Relaxed structures from a DFT study of Al on Hf's site next to Sr on Hf's site in HfZrO4 (Pc); polar orthorhombic phase, Hf and Zr in alternate (001) planes

They can include metastable forms, forms that only their symmetry keeps from distorting, and reference structures, such as a clean host or a free molecule. Many lattices were held, and may come from another functional. Learned potentials proposed many of the starting structures, and made any amorphous part.

A supercell with the defect (1 Al, 22 Hf, 96 O, 1 Sr and 24 Zr atoms, charge -3), relaxed in r2SCAN:
144
Lattice="-5.2731 -10.1022 5.0861 -5.25 5.0511 -10.1482 5.2808 -5.0511 -10.1641" pbc="T T T"
Zr -0.138 -1.169 -17.774
O -1.416 -4.87 -16.487
O -1.339 0.231 -16.497
O -0.708 -2.198 -15.967
O -3.318 -2.905 -15.886
Hf 0.208 -3.891 -15.273
Hf -2.457 -1.14 -15.254
Hf -2.443 -6.223 -15.236
O -3.809 -5.254 -13.953
O -1.17 -4.873 -13.983
O -1.172 0.173 -13.993
O -3.777 -0.265 -13.893
O -4.55 -7.935 -13.415
O -1.92 -7.217 -13.422
O -4.564 -2.916 -13.389
O 0.719 -2.95 -13.436
O -1.898 -2.195 -13.428
Zr 2.499 -3.923 -12.788
Zr -2.765 -8.919 -12.69
Zr -5.391 -6.236 -12.684
Zr -0.123 -6.239 -12.718
Zr -2.76 -3.867 -12.697
Zr -0.136 -1.208 -12.722
Zr -2.781 1.173 -12.687
O 1.254 -5.235 -11.475
O -1.372 0.176 -11.453
O -4.009 -10.283 -11.412
O -1.381 -9.869 -11.404
O -4.001 -5.243 -11.396
O -1.375 -4.859 -11.424
O 3.869 -4.84 -11.442
O -4.026 -0.199 -11.395
O -3.321 -7.903 -10.863
O -0.691 -7.223 -10.863
O -3.348 -2.864 -10.876
O 1.923 -2.867 -10.884
O -0.718 -2.199 -10.905
O -5.902 -7.198 -10.841
O -5.971 -2.187 -10.829
O -3.271 2.134 -10.73
Hf -2.423 -11.264 -10.153
Hf -5.07 -8.92 -10.159
Hf 2.815 -6.211 -10.162
Hf 0.194 -3.861 -10.163
Hf -2.456 -1.161 -10.188
Hf -5.07 1.192 -10.155
Hf 0.19 -8.913 -10.146
Hf -2.429 -6.207 -10.145
Hf -5.063 -3.877 -10.143
O 1.411 -5.216 -8.954
O -1.24 0.172 -8.968
O -3.828 -10.296 -8.893
O -1.2 -9.897 -8.877
O -3.82 -5.228 -8.862
O 4.064 -4.858 -8.913
O -6.455 -4.841 -8.867
O -1.198 -4.844 -8.901
O -3.855 -0.21 -8.916
O -6.47 0.216 -8.862
O -1.931 -7.24 -8.373
O -1.967 -2.179 -8.403
O -1.952 -12.262 -8.316
O -4.566 -7.936 -8.333
O 0.684 -7.934 -8.319
O -7.179 -7.222 -8.346
O 3.3 -7.189 -8.326
O -4.593 -2.884 -8.31
O 0.664 -2.857 -8.314
O -7.228 -2.158 -8.319
O -4.591 2.195 -8.341
Zr -0.156 -11.294 -7.623
Zr -2.778 -8.921 -7.622
Zr 2.474 -8.898 -7.603
Zr -5.42 -6.233 -7.597
Zr -0.156 -6.207 -7.597
Zr -8.053 -3.873 -7.6
Zr 2.454 -3.852 -7.616
Zr -2.808 -3.82 -7.562
Zr -5.407 -1.15 -7.609
Zr -0.271 -1.111 -7.561
Zr -2.799 1.175 -7.612
O -1.187 0.62 -6.541
O 1.353 -5.371 -6.431
O -1.555 -5.003 -6.412
O -4.092 -0.083 -6.424
O -4.038 -10.31 -6.348
O 1.212 -10.303 -6.329
O -1.415 -9.918 -6.328
O -9.3 -5.248 -6.303
O -4.104 -5.201 -6.302
O -6.696 -4.866 -6.314
O 2.055 -2.774 -5.9
O -0.707 -12.291 -5.789
O -3.371 -7.915 -5.819
O -0.719 -7.261 -5.776
O -5.982 -7.245 -5.775
O -8.616 -2.863 -5.765
O -5.994 -2.183 -5.779
O -1.049 -1.765 -5.84
O -3.343 2.226 -5.765
O -3.36 -2.819 -5.652
Hf 0.174 -13.976 -5.078
Hf -2.458 -11.295 -5.079
Hf -5.086 -8.952 -5.088
Hf 0.172 -8.931 -5.067
Sr 0.04 -3.722 -5.081
Hf -2.49 -6.251 -5.049
Hf -7.717 -6.231 -5.037
Hf -5.098 -3.854 -5.047
Al -2.487 -1.417 -4.777
O -3.793 -0.329 -3.92
O -1.27 0.154 -3.885
O -3.835 -10.271 -3.838
O -1.193 -9.941 -3.812
O -3.901 -5.288 -3.792
O -9.111 -5.228 -3.798
O -6.487 -4.851 -3.79
O -1.358 -4.994 -3.705
O -1.909 -12.278 -3.292
O -4.583 -7.934 -3.282
O -1.926 -7.317 -3.276
O -7.216 -7.166 -3.191
O -4.588 -2.931 -3.192
O -1.912 -2.238 -3.249
O 0.747 -2.844 -2.936
Zr -2.801 -8.957 -2.536
Zr -5.426 -6.251 -2.505
Zr -0.154 -6.236 -2.543
Zr -2.798 -3.936 -2.521
Zr -0.171 -1.15 -2.526
O -1.374 -9.891 -1.256
O -3.998 -10.305 -1.248
O -4.024 -5.233 -1.233
O -1.395 -4.853 -1.209
O -3.36 -7.9 -0.714
O -3.349 -2.859 -0.67
O -0.721 -2.147 -0.652
O -5.912 -7.105 -0.57
Hf -2.436 -11.259 -0.009
Hf -5.112 -8.941 -0.017
Hf -2.459 -6.227 0.021
O -3.857 -10.3 1.27
O -3.849 -5.237 1.284
O -4.607 -7.964 1.869
